DFT results

Formula & Space group & System & experiment & Theory & Remark & Surface energy [J/m²] \\
\hline
Ti2V4W3 (0001) surface & P-3m1, trigonal & 8.0 Å thick layer & - & r²SCAN+D3(BJ) & doubtful: it includes the strain energy of another functional's geometry & 3.6 \\
BaPt4Si4 & I4/m & (100) surface, 16.9 Å film & - & DFT-PBEsol & - & 1.4 \\
BaCuGe3 & I4mm & (100) surface, 9.0 Å film & - & HSE12s+SOC & doubtful: it includes the strain energy of another functional's geometry & 0.6 \\
PScSeZr (11-20) surface & R3m, rhombohedral & 9.2 Å thick layer & - & r²SCAN+rVV10 & - & 1.6 \\
Nb2B3 & Cmcm & (001) surface, 7.8 Å film & - & r²SCAN+SOC & doubtful: it includes the strain energy of another functional's geometry & 3.1 \\
Br2K (010) surface & C2/m, monoclinic & 9.8 Å thick layer & - & vdW-DF-cx & doubtful: it includes the strain energy of another functional's geometry & 0.2 \\
InAs & P42/mnm & (001) surface, 6.5 Å film & InAs (F-43m): surface energy 0.43 J/m² (single crystal, (110) face, indentation) & WC & doubtful: it includes the strain energy of another functional's geometry & 0.5 \\
HgMnSe2 (11-20) surface & R-3m, rhombohedral & 6.7 Å thick layer & - & PET-OMat-S (machine-learned potential) & - & 0.4 \\
NOSc2 (001) surface & C2/c, monoclinic & 6.7 Å thick layer & - & DFT-HSE06 & doubtful: it includes the strain energy of another functional's geometry & 1.3 \\
GaNi4Ta (100) surface & C2/m, monoclinic & 4.2 Å thick layer & - & r²SCAN+rVV10 & - & 2.3 \\
Al2In3P5 (100) surface & C2/m, monoclinic & 16.2 Å thick layer & - & DFT-HSE06 & doubtful: it includes the strain energy of another functional's geometry & 0.7 \\
Au2Al & Fm-3m & (110) surface, 4.2 Å film & - & HSE03 & doubtful: it includes the strain energy of another functional's geometry & 0.8 \\